formula	symmetry	system	theory	remark	result	experiment
SnPbGe2	R3m, #160	-	PBEsol	-	formation energy per atom 0.16 eV/atom	-
spinel CoRh2O4	-	+2% equibiaxial strain in (001), other strain components zero	r²SCAN	-	magnetic moment 0.00 μ_B/atom	-
HfWN2	P-6m2, #187	-	PET-OMat-S (machine-learned potential)	without LO-TO splitting	maximum zone-center phonon frequency (no LO-TO splitting) 546 1/cm	-
Ga2SeS	P3m1, #156	-	PBE+D3(BJ)	-	single-crystal elastic constant C33 35.90 GPa; single-crystal elastic constant C44 10.65 GPa	-
Ga2AlN2Sb	P3m1	-	SevenNet-0 (machine-learned potential)	doubtful: the cell is unstable against strain in DFT	single-crystal elastic constant C44 5.54 GPa; Hill-averaged Poisson ratio 0.351	-
B4N3P	Pmm2, #25	-	PBE+D3(BJ)	-	electron band mass 0.59 m_e	-
CdAg6Cl8	Fm-3m	-	PET-OMat-S (machine-learned potential)	-	formation energy per atom -0.71 eV/atom	-
cubic perovskite BaTiO3	-	-	GW (G0W0 from PBEsol)	-	computed direct band gap 3.212 eV	band gap = 3.41 eV (thermal gap from high-temperature equilibrium conductivity (above 600 C), conductivity minimum vs PO2)
HfTi3NbN5	R3m, #160	biaxially strained by -0.5% in the (0001) plane	SevenNet-0 (machine-learned potential)	-	volume per atom 10.3 Å3/atom	-
Nb6InSn	Pm-3, #200	-	revPBE	doubtful: it includes the strain energy of another functional's geometry	formation energy per atom -0.04 eV/atom	-
GaTe	-	two-dimensional crystal, uniaxial strain of +2% in the sheet plane, transverse to the shortest primitive vector	HSE06@PBE	-	computed direct band gap 2.213 eV	-
Sc2BiAlO6	P-6m2, #187	-	r²SCAN	doubtful	electron band mass 2.18 m_e	-
Ag3NbS4	P-43m, #215	-	PBE	-	single-crystal elastic constant C44 8.23 GPa; Hill-averaged Poisson ratio 0.279; vL (polycrystal) 3.155 km/s; S-wave velocity of the polycrystalline material 1.746 km/s; ΘD (elastic) 190.3 K	-
WVGe2Si2	P4mm	-	MACE-MPA-0 (machine-learned potential)	-	single-crystal elastic constant C44 118.5 GPa; Hill-averaged Poisson ratio 0.205; vL (polycrystal) 6.221 km/s; S-wave velocity of the polycrystalline material 3.788 km/s; ΘD (elastic) 516.4 K	-
SnGeSe2	-	two-dimensional crystal, ε_biax = +1% in plane	PBEsol+SOC	-	electron band mass 0.18 m_e	-
AlBNAs	P-6m2, #187	-	LDA	-	formation energy per atom -0.32 eV/atom	-